Ta-Co-Ni-Al compound TaCoNiAl$_5$ [Pmm2], on the lattice of TaNbNiAl5 by r2SCAN -> elastic Debye temperature θ$_D$ 431.1 K
Ba2CoSeO6 [Fm-3m] by SCAN -> density of electronic states g(E) within roughly 0.2 eV on either side of the Fermi level 0.497 states/eV per atom, spin polarisation near the Fermi level -98.26 %, maximum local spin moment 2.507 Bohr magnetons
Mg$_2$Be$_3$Se$_4$Te [Imm2] by MACE-MPA-0 (machine-learned potential) -> mean atomic volume 22.1 A^3/atom
C$_{10}$H$_{16}$O$_5$ [P1], at 2 GPa by HSE06+BSE -> exciton binding energy (lowest direct state) 1.516 eV, optical gap (lowest bright exciton) 6.061 eV, n(589 nm) with excitonic effects 1.680